{"formula": "reaction CuCl* → Cu* + Cl* on Al-terminated θ-CuAl2(001) precovered with 4.1 CH3 per nm²", "case": "1.46 nm² cell", "xc": "harmonic transition-state theory on RPBE//rev-vdW-DF2", "remark": "the surface itself rearranges; an adsorbed atom has sunk below the surface; no saddle, as the path falls straight to the products", "log₁₀(k_−1/s⁻¹), reverse step, per site with θ = 1 for each reacting adsorbate, T = 300 °C": 6.6}
{"formula": "baddeleyite-type HfO₂", "case": "Y_Hf center, charge -1", "xc": "HSE06", "radial distance R of the 2 nearest O atoms from Y [angstrom]": 2.15, "Y–O bond-stretching stiffness for each of the 2 O atoms closest to Y [eV/Å²]": 6.5, "separation between yttrium and its 3rd closest neighbouring oxygen atom [angstrom]": 2.23, "Y–O bond-stretching force constant k (3rd closest O atom) [eV/Å²]": 4.8, "separation between yttrium and its 4th closest neighboring oxygen atom [angstrom]": 2.26, "bond-stretching force constant k between Y and its 4th closest O atom [eV/Å²]": 3.4}
{"formula": "a-In-Ga-Zn-O (In:Ga:Zn = 3:2:1) containing an H_i defect", "case": "174-atom sample no. 3", "xc": "r2SCAN", "remark": "a learned potential made the glass; the activation energy is too high, to judge by measurements", "long-range migration barrier from the lowest-energy site, charge state +1 [eV]": 1.38}
{"formula": "gas-phase reaction CH3NH2 → CH2NH + H2", "xc": "CCSD(T)//PBE0-D3(BJ)", "remark": "the same calculation in ωB97M-V missed its lab check on main-group barriers", "ΔH‡(298 K), single step [kJ/mol]": 432.4}